Within PBEsol on HSE06 geometries, an Os-on-Al substitution in corundum (alumina) (charge +1, spin 1, about C1 symmetry, nucleus: O with 3 Al at 1.87 to 2.04 Å and 1 Os at 1.94 Å, 1.94 Å from the atom with the most spin) (remark: not fully relaxed) is found to have a ¹⁷O hyperfine coupling (Axx + Ayy + Azz)/3 of -1.21 MHz, a ¹⁷O anisotropic HFCC A_aniso (A∥ = A_iso + 2A_aniso) of 5.94 MHz and a site spin magnetisation (Voronoi-cell integration) of 0.159 electrons. In on Hf's site next to Nb on Hf's site in monoclinic HfO2 (P21/c) (charge +1, spin 1/2, about C1 symmetry, nucleus: O with 3 Hf at 2.04 to 2.15 Å, 2.73 Å from the atom with the most spin) was studied in r2SCAN on HSE06 geometries (remark: in a test radical the isotropic part was over 25% off the all-electron value), where its ¹⁷O hyperfine coupling (Axx + Ayy + Azz)/3 equals -13.6 MHz and its ¹⁷O anisotropic HFCC A_aniso (A∥ = A_iso + 2A_aniso) equals -13.6 MHz. Within HSE06 hybrid DFT, a Co-on-Zr substitution in baddeleyite (zirconia) (charge -1, spin 2, about C1 symmetry, nucleus: O with 1 Co at 2.11 Å and 3 Zr at 2.15 to 2.27 Å, 2.11 Å from the atom with the most spin) is found to have a ¹⁷O hyperfine coupling (Axx + Ayy + Azz)/3 of -10.9 MHz, a ¹⁷O anisotropic HFCC A_aniso (A∥ = A_iso + 2A_aniso) of -3.85 MHz, an oxygen-17 quadrupole coupling constant (QCC) of -1.56 MHz, a quadrupolar asymmetry parameter ηQ of 0.29, a site spin magnetisation (Voronoi-cell integration) of 0.101 electrons and an atomic s spin population ρs (PAW sphere) of 0.006 electrons.